| Formula | System | Theory | Remark | Mean energy of the majority-spin V d level in the conduction band above the valence band edge [eV] | Bottom of the majority-spin V d level in the conduction band, above the valence band edge [eV] | Majority-spin V d CB resonance, upper edge above Ev [eV] | Occupancy of the V d level in the conduction band, majority spin [%] | Vanadium share of the majority-spin V d band in the conduction band [%] |
|---|---|---|---|---|---|---|---|---|
| heavily doped Ge (Fd-3m) with V substituting for 0.781% of the host atoms (3.4×10²⁰ cm⁻³) | neutral dopants in a periodic supercell, undoped r2SCAN lattice parameters, without SOC, CBM taken at L | LAK on r2SCAN geometries | not checked against measurements | 1.21 | 0.97 | 1.39 | 0.0 | 45 |